DFT results

GW (G0W0 from LDA) run on α-CsCl [Pm-3m], at 1 GPa finished: theoretical minimum direct band gap = 7.871 eV [observed: CsCl (Pm-3m) at ambient pressure: band gap 8.2 eV]
DFT (PBE) run on BaSrHfPbO6 [F-43m], on the lattice of BaSrHfTiO6 (remark: doubtful) finished: electron effective mass m* = 0.42 m₀
TPSS run on cubic PbTiO3 [Pm-3m] (remark: doubtful: it includes the strain energy of another functional's geometry) finished: formation energy per atom = -2.36 eV/atom [observed: PbTiO3 (distorted CaTiO3 type, P4mm): formation enthalpy -286.5 kcal/mol (298 K)]
PET-OMat-S+D3(BJ) (machine-learned potential) run on rhombohedral ordered In0.8Al0.2P [R3m], -2% uniaxial strain along [0001] finished: average volume per atom = 24.2 Å^3/atom
rev-vdW-DF2 run on rhombohedral HgGaSSe [R3m] finished: formation energy per atom = -0.18 eV/atom
DFT (PBEsol) run on rhombohedral In2AlGaO6 [R3], -1% biaxial strain in the (0001) plane finished: average volume per atom = 10.5 Å^3/atom
PBE+D3(BJ) run on monoclinic Hf2TiSnS8 [Cm], +1.5% biaxial strain in the (100) plane finished: E_strained − E_unstrained = 4.400 meV per atom, half-trace of the in-plane stress tensor (compression negative) = 2.277 GPa
rev-vdW-DF2 run on rhombohedral GeGa2Te4 [R-3m], +1.5% uniaxial strain along [0001] finished: theoretical band gap = 0.00 eV